(01-12) facet of InF3, ligand transfer F* + HCl → Cl* + HF, which hands Cl to a top In atom (originally bonded to 6 F), simulation cell with a 1.17 nm² cross-section parallel to the surface by ωB97M-V//r²SCAN+rVV10 (remark: r2SCAN+rVV10 missed its lab check on barriers; a more strongly bound state lies off this path) -> overall energy barrier, desorption included (largest energy rise from any state to any later state) 0.60 eV
hydroxylated bixbyite Y2O3(111), with 3.1 bridging OH per nm², etch step *Y + *OH + HF(g) + H2O(g) → *Y-F + H2O(g) + H2O(g) (HF turning OH into H2O, with H2O as the proton's relay), simulation cell with a 1.94 nm² cross-section parallel to the surface by RPBE//r²SCAN+rVV10 (remark: not checked against measurements; a higher saddle may lie on the way; a lower path may exist) -> overall energy barrier, desorption included (largest energy rise from any state to any later state) 0.93 eV
inward O diffusion at Ru(10-11), weakest-bound atom of a 4.5 atoms/nm² O adlayer (3 per supercell), from its preferred adsorption site to its preferred subsurface site in the top 2.15 Å, others still adsorbed by r²SCAN+rVV10 on rescaled rev-vdW-DF2 geometries (remark: not checked against measurements) -> overall classical barrier height (ZPE excluded) 3.08 eV
amorphous HfF4, ligand transfer F* + Al(C2H5)3 → C2H5* + AlF(C2H5)2, which hands C2H5 to a top Hf atom (originally bonded to 6 F), simulation cell with a 1.39 nm² cross-section parallel to the surface by rev-vdW-DF2//r²SCAN+rVV10 (remark: r2SCAN+rVV10 missed its lab check on barriers; a higher saddle may lie on the way; a lower path may exist; a more strongly bound state lies off this path; one site of one small amorphous model) -> overall energy barrier, desorption included (largest energy rise from any state to any later state) 1.71 eV
inward F diffusion at Cu(100), the most weakly bound atom of an adsorbed layer of 10.2 F atoms/nm² (6 per cell), with the others left on the surface, from its most stable site on the surface to that 2.15 to 4.3 Å deep by RPBE on rescaled rev-vdW-DF2 geometries (remark: not checked against measurements; a lower route may have been missed; the saddle leads to a state with another adatom moved) -> overall classical barrier height (ZPE excluded) 2.39 eV
(0001) surface of β-Si3N4 covered by 6.0 NH2 and 6.0 NH per nm², reaction N-H* + HfBr4 → N-HfBr3* + HBr (first ligand exchange), cell cross-section 1.50 nm² parallel to the surface by RPBE//r²SCAN+rVV10 (remark: r2SCAN+rVV10 missed its lab check on barriers; a lower path may exist; the path ends above the lowest product, and the step's own rise may be far lower) -> overall activation energy, largest rise from any state to a later one, with desorption included 1.13 eV
monoclinic HfO2(-111) with hydroxyl coverages of 2.3 OH/nm² (terminal) and 2.3 OH/nm² (bridging), reaction O-H* + Cu(dmap)2 → O-Cu(dmap)* + Hdmap (first ligand exchange; dmap = 1-dimethylamino-2-propoxo), cell cross-section 1.31 nm² parallel to the surface by RPBE//r²SCAN+rVV10 (remark: r2SCAN+rVV10 missed its lab check on barriers; the path ends above the lowest product, and the step's own rise may be far lower) -> overall activation energy, largest rise from any state to a later one, with desorption included 0.90 eV
fivefold site on the (100) surface of ScF3, ligand transfer F* + BCl3 → Cl* + BFCl2, which hands Cl to a top Sc atom (originally bonded to 5 F; already with 1 Cl in place of as many F), simulation cell with a 1.62 nm² cross-section parallel to the surface by RPBE//r²SCAN+rVV10 (remark: r2SCAN+rVV10 missed its lab check on barriers; a higher saddle may lie on the way; a lower path may exist; other bonds change too; the barrier may be largely the molecule's release from another site; the product has a lower form; the saddle covers only part of the step; the saddle may be that of another motion) -> overall energy barrier, desorption included (largest energy rise from any state to any later state) 1.01 eV
outward O diffusion at Ir(100), oxygen at 1.7 atoms/nm², resurfacing from the most favorable site at most 2.15 Å deep to the most favorable surface site by rev-vdW-DF2 (remark: this method missed its lab check; the real surface reconstructs, unlike this one) -> overall classical barrier height (ZPE excluded) 0.16 eV, ZPE(TS) − ZPE(IS) -0.03 eV, attempt frequency at 300 °C 8.4e+12 s⁻¹
α-cristobalite SiO2(101) with 4.9 × 10¹⁴ NH2 cm⁻², etch step (*O)SiF3 + HF(g) + NH3(g) → *OH + NH3(g) + SiF4(g) (HF breaking the last Si-O back bond, with NH3 as the proton's relay; once the site has reacted with 2 HF), computational cell spanning 1.63 nm² in the surface plane by RPBE//r²SCAN+rVV10 (remark: r2SCAN+rVV10 missed its lab check on barriers; a better way to the gas may need less; the surface is metastable, as it has a lower form) -> overall activation energy (maximum energy rise from any state to any later state, desorption included) 0.72 eV
a-Al2O3 with an areal fluorine density of 7.2×10¹⁴ cm⁻², ligand transfer F* + SiCl3(CH3) → Cl* + SiFCl2(CH3), which hands Cl to a top Al atom (originally bonded to 2 O and 2 F), simulation cell with a 1.11 nm² cross-section parallel to the surface by ωB97M-V//r²SCAN+rVV10 (remark: r2SCAN+rVV10 missed its lab check on barriers; a more strongly bound state lies off this path; one patch of a glass that a learned potential made; the barrier may be largely the molecule's release from another site; the surface is metastable, as it has a lower form) -> overall energy barrier, desorption included (largest energy rise from any state to any later state) 0.72 eV
α-AlF3(01-12) with one extra AlF3 formula unit, ligand transfer F* + TiCl4 → Cl* + TiFCl3, which hands Cl to the added Al atom (originally bonded to 5 F; already with 2 Cl in place of as many F), simulation cell with a 1.92 nm² cross-section parallel to the surface by rev-vdW-DF2//r²SCAN+rVV10 (remark: r2SCAN+rVV10 missed its lab check on barriers; a higher saddle may lie on the way; a lower path may exist; other bonds change too; the barrier may be largely the molecule's release from another site; the product has a lower form) -> overall energy barrier, desorption included (largest energy rise from any state to any later state) 2.08 eV
otherwise H-passivated Ge(001)-2×1 surface, reaction B2H6(g) → BH3* + BH3(g) (dissociative adsorption; one BH3 stays on the Ge atom) at the two atoms of one dimer (bare Ge and bare P), cell cross-section 2.56 nm² parallel to the surface by r²SCAN+rVV10 (remark: this method missed its lab check on barriers; a lower path may exist; no saddle was found; the path ends above the lowest product, and the step's own rise may be far lower) -> overall activation energy, largest rise from any state to a later one, with desorption included 1.52 eV
inward diffusion of F at the Sc-terminated ScSi(010) surface, axes c < a < b, the most weakly bound atom of an adsorbed layer of 5.2 F atoms/nm² (3 per cell), with the others left on the surface, from its most stable site on the surface to that up to 2.15 Å deep by BEEF-vdW on rescaled rev-vdW-DF2 geometries (remark: not checked against measurements; a lower route may have been missed; the saddle leads to a state with another adatom moved) -> overall classical barrier height (ZPE excluded) 3.10 eV
(110) facet of MgF2, ligand transfer F* + B(CH3)3 → CH3* + BF(CH3)2, which hands CH3 to a top Mg atom (originally bonded to 5 F), simulation cell with a 1.58 nm² cross-section parallel to the surface by RPBE//r²SCAN+rVV10 (remark: r2SCAN+rVV10 missed its lab check on barriers; a lower path may exist; the product has a lower form) -> overall energy barrier, desorption included (largest energy rise from any state to any later state) 2.41 eV
fluorinated β-phase Ga2O3(010) with 11.6 F per square nanometre, ligand transfer F* + SiBr(CH3)3 → Br* + SiF(CH3)3, which hands Br to a top Ga atom (originally bonded to 3 F and 2 O), simulation cell with a 1.37 nm² cross-section parallel to the surface by r²SCAN+rVV10 (remark: this method missed its lab check on barriers; a more strongly bound state lies off this path; the ligand ends on another atom; the surface is metastable, as it has a lower form) -> overall energy barrier, desorption included (largest energy rise from any state to any later state) 0.58 eV
(100) facet of LiF, ligand transfer F* + Hhfac → hfac* + HF, which hands hfac to a top Li atom (originally bonded to 5 F), simulation cell with a 1.18 nm² cross-section parallel to the surface by HSE06-D3(BJ)//r²SCAN+rVV10 (remark: r2SCAN+rVV10 missed its lab check on barriers; a higher saddle may lie on the way; a lower path may exist; no saddle was found; the barrier may be largely the molecule's release from another site; the product has a lower form) -> overall energy barrier, desorption included (largest energy rise from any state to any later state) 1.75 eV
N in-diffusion at Al/Ru-terminated RuAl(110), weakest-bound atom of a 5.3 atoms/nm² N adlayer (4 per supercell), from its preferred adsorption site to its preferred subsurface site in the top 2.15 Å, others still adsorbed by rev-vdW-DF2 (remark: not checked against measurements) -> overall classical barrier height (ZPE excluded) 1.29 eV, ZPE(TS) − ZPE(IS) -0.02 eV, attempt frequency at 300 °C 7.1e+12 s⁻¹
inward diffusion of F at the Al-terminated γ-TiAl(110) surface, indices of the four-atom cell, the most weakly bound atom of an adsorbed layer of 4.4 F atoms/nm² (3 per cell), with the others left on the surface, from its most stable site on the surface to that up to 2.15 Å deep by RPBE on rescaled rev-vdW-DF2 geometries (remark: not checked against measurements; the saddle leads to a state with another adatom moved) -> overall classical barrier height (ZPE excluded) 2.62 eV
out-diffusion of C at Si-terminated MnP-structured RhSi(011), b < a < c, 1.3 × 10¹⁴ cm⁻² C, initial state the most stable site at 2.15–4.3 Å, final state the most stable site up to 2.15 Å deep by rev-vdW-DF2 (remark: not checked against measurements; a whole plane shifted sideways, so it may depend on the slab's size) -> overall classical barrier height (ZPE excluded) 1.14 eV, ZPE(TS) − ZPE(IS) -0.05 eV, attempt frequency at 300 °C 1e+13 s⁻¹
inward diffusion of H at the Si/Ti-terminated C54-TiSi2(131) surface, axes a < b < c, the most weakly bound atom of an adsorbed layer of 9.5 H atoms/nm² (7 per cell), with the others left on the surface, from its most stable site up to 2.15 Å deep to that 2.15 to 4.3 Å deep by rev-vdW-DF2 (remark: not checked against measurements) -> overall classical barrier height (ZPE excluded) 0.48 eV, ZPE(TS) − ZPE(IS) 0 eV, attempt frequency at 300 °C 7.3e+12 s⁻¹
N in-diffusion at Al/Ni-terminated NiAl(110), initial state: most stable subsurface site down to 2.15 Å, final state: most stable site 2.15–4.3 Å deep, moving atom: the most weakly adsorbed of 7 N per cell (10.0 nm⁻²), others remain adsorbed by r²SCAN+rVV10 on rescaled rev-vdW-DF2 geometries (remark: not checked against measurements; the layer reconstructs the surface, and other reconstructions may be lower) -> overall classical barrier height (ZPE excluded) 0.40 eV
AlN(10-10) passivated with one NH2 group per top-layer Al and one H atom per top-layer N, reaction N-H* + Ti(OiPr)4 → N-Ti(OiPr)3* + iPrOH (first ligand exchange), calculated in a cell of 0.93 square nanometers by RPBE//r²SCAN+rVV10 (remark: r2SCAN+rVV10 missed its lab check on barriers) -> overall activation energy (maximum energy increase from any state to any later state, including desorption) 2.63 eV
inward diffusion of O at the Si-terminated ZrSi2(021) surface, axes c < a < b, 1.6 O atoms/nm², from its most stable site on the surface to that up to 2.58 Å deep by RPBE on rescaled rev-vdW-DF2 geometries (remark: not checked against measurements; a lower route may have been missed) -> overall classical barrier height (ZPE excluded) 2.78 eV
β-ZrF4(100) with one extra ZrF4 unit, ligand transfer F* + AlCl(CH3)2 → CH3* + AlFCl(CH3), which hands CH3 to the added Zr atom (originally bonded to 6 F), simulation cell with a 1.54 nm² cross-section parallel to the surface by RPBE//r²SCAN+rVV10 (remark: r2SCAN+rVV10 missed its lab check on barriers; a higher saddle may lie on the way; a lower path may exist; a surface atom is also pulled from its site; the product has a lower form) -> overall energy barrier, desorption included (largest energy rise from any state to any later state) 1.10 eV